Compound & Space group & Case & Method & Remark & Result & observed \\
\hline
InGaAsSb & R3m & (112̄0)-oriented surface, film thickness 8.8 Å & LAK & - & ionization potential 4.97 eV & - \\
Hf₂N₂O & I4/mmm & V_{Hf}×, simulation box of 25 atoms & DFT-r2SCAN & - & average displacement of first-nearest-neighbor atoms away from the defect site 0.087 Å; maximum host-atom displacement Δr_max 0.107 Å & - \\
MnS & R-3m & Se substituting for S, 1 in 14 & DFT-r2SCAN & doubtful: it includes the strain energy of another functional's geometry & ΔE_sub 0.49 eV & - \\
Pb₆CdHgSe₂Te₆ & Imm2 & - & DFT-HSE06 & - & calculated bandgap energy 0.56 eV & - \\
Ag₅CuSn₂ & Pm & - & DFT-PBEsol & - & lattice constant a 5.046 Å; cell length b 4.705 Å; unit cell dimension c 5.895 Å; conventional unit cell angle β 90.35 ° & - \\
TiNbAlC & P-3m1 & (11-20) surface, 6.1 Å film & DFT-PBEsol & - & avg. NN distance r_NN 2.213 Å; geometric slab thickness excluding atomic radii 4.604 Å; separation of the closest pair of atoms 1.977 Å & - \\
In₂AlAs₂Sb & P3m1 & (112̄0)-oriented surface, film thickness 4.3 Å & MACE-MPA-0 (machine-learned potential) & - & specific surface energy 0.41 J/m2 & - \\
β-Ge3N4 & P63/m & C substituting for N (site 2 of 2), 1 in 16 & DFT (LDA) & doubtful: the moment doesn't fit the electron count, so bands are partly filled on this k-mesh & total spin magnetic moment of the cell 0.502 Bohr magnetons; maximum atom-resolved spin moment 0.283 Bohr magnetons & - \\
Sb₆SSe₂Te₆ & Cm & - & SevenNet-l3i5+D3(BJ) (machine-learned potential) & - & atomic volume 28.9 Å³ per atom & - \\
CO₂ & P3₁21 & (0001)-oriented surface, film thickness 6.1 Å & DFT-PBEsol & - & EA 4.10 eV & - \\
RuNiAl₂ & - & (110)-cut slab, thickness of about 10 Å, with substitution of the outermost Al by Ge & DFT-PBEsol & - & electron work function 4.77 eV & - \\
BaSrO2 & R-3m & (11-20) surface, 9.6 Å film & DFT-PBEsol & doubtful: it includes the strain energy of another functional's geometry & specific surface energy 1.02 J/m2 & - \\
GeSi₉ & I4̄ & - & DFT-PBEsol & - & lattice constant a 8.637 Å; unit cell dimension c 5.463 Å & - \\
VSe₂ & P3̄m1 & - & PBE+D3(BJ) & not the ground state & net spin moment 0.13 Bohr magnetons per atom & - \\
MnSi₂ & I4/mcm & (101)-oriented surface, film thickness 3.6 Å & DFT-r2SCAN & doubtful: it includes the strain energy of another functional's geometry & specific surface energy 1.67 J/m2 & - \\
rhombohedral LaOF & R-3m & (11-20) surface, 6.0 Å film & DFT-PBEsol & - & calculated minimum direct band gap 3.438 eV & - \\
Mg₃Zn₄O₇ & R3m & Mg_{Zn}× (site 4 of 4), simulation box of 42 atoms & DFT-PBEsol & - & calculated max. energy gap near E_F 1.259 eV; calculated E_gap (HOMO-LUMO) 1.259 eV & - \\
Hf4NbC3N2 & Imm2 & (010) surface, 4.5 Å film & DFT-PBEsol & - & specific surface energy 1.99 J/m2 & - \\
TiO₂ & P6₂22 & (112̄0)-oriented surface, film thickness 12.4 Å & DFT-PBEsol & - & EA 4.09 eV & TiO2 (phase not stated): electron affinity 4.1 eV (from conduction band minimum versus vacuum) \\
Cu₃Al₄ & C2/m & (100)-oriented surface, film thickness 4.4 Å & DFT-PBE & - & electron work function 4.31 eV & - \\
Sc₂AlInN₄ & Pmm2 & C_{N} (site 2 of 4), on 1 of 16 sublattice sites & DFT (LDA) & doubtful: the cells may differ in a second way, such as a distortion that only some of them made, so their differences needn't come from the stated change & lattice constant a 3.122 Å; cell length b 4.460 Å; unit cell dimension c 6.174 Å; average distance from the dopant site to its 6 nearest neighbors 2.187 Å; ΔV/V (per-atom volumes) 0.776 % & - \\
HfTi₂N₃ & Immm & (001)-oriented surface, film thickness 4.6 Å & RPBE & - & electron work function 3.00 eV & - \\
WMo & Cmmm & (010)-oriented surface, film thickness 11.2 Å & DFT-PBE & - & specific surface energy 3.02 J/m2 & - \\
Ca₂CuO₂Cl₂ & I4/mmm & (100)-oriented surface, film thickness 9.6 Å & DFT-PBEsol & - & electron work function 4.53 eV & - \\
WMoAl₁₀ & P312 & V_{Al}× (site 5 of 5), 36-atom supercell, referenced to the pure elements & DFT-PBE & doubtful: it includes the strain energy of another functional's geometry & E_f 1.99 eV & - \\
LaPt₂GeSi & - & (010)-cut slab, approximately 11 Å in thickness, {100}-oriented with respect to the parent tetragonal axes & BLYP & - & electron work function 3.46 eV & - \\
AuAgI2 & R3m & (11-20) surface, 6.8 Å film & revPBE & doubtful: it includes the strain energy of another functional's geometry & specific surface energy -0.10 J/m2 & - \\
zinc-blende HgSe & F-43m & (110) surface, 6.5 Å film & DFT-HSE06 & - & calculated bandgap energy 1.42 eV & bulk HgSe (F-43m): band gap 0.0 eV (zero-gap material) \\
In₂AsSb & P3m1 & (112̄0)-oriented surface, film thickness 8.9 Å & DFT-PBEsol & - & specific surface energy 0.39 J/m2 & - \\
Nb & Im3̄m & (001)-oriented surface, film thickness 19.6 Å & DFT-PBEsol & - & specific surface energy 2.58 J/m2 & Nb (Im-3m): mean surface energy 2.1 J/m² (high temperature, near melting point) \\
Nb₂WCrN₂ & P4mm & (110)-oriented surface, film thickness 6.5 Å & DFT-r2SCAN & doubtful & specific surface energy 2.50 J/m2 & - \\
MoSTe & - & sheet & revPBE & - & calculated max. energy gap near E_F 1.094 eV; calculated E_gap (HOMO-LUMO) 1.094 eV & - \\